crystal  functional  remark  shortest Re-Re distance [Å]
(10-15)[1-210] symmetric tilt grain boundary of hcp Re  r²SCAN  may depend on the cell's size  2.49